{"compound": "a-InGaZnO₄ at a low density of 4.75 g/cm³", "system": "O atom (neighbours Ga at 1.81 Å (which has 3 O), Ga at 1.91 Å (4 O), In at 2.22 Å (5 O); 3.14 Å from the defect) at an O vacancy (charge +2; the missing O was bonded to 1 In and 1 Ga; nearest metals In at 2.4 Å, Ga at 2.5 Å, In at 3.0 Å, Ga at 3.3 Å and Zn at 3.3 Å)", "method": "r²SCAN", "remark": "such values missed their lab check; a learned potential made the glass; includes a lasting rearrangement of the glass", "¹⁷O quadrupolar coupling constant C_Q [MHz]": 5.02, "EFG asymmetry parameter η": 0.52}